Computed values

* V5Mn4Ir (space group P4/mmm): r2SCAN with spin–orbit coupling magnetic anisotropy constant 1.98 MJ/m³, magnetic anisotropy energy 0.18 meV per magnetic atom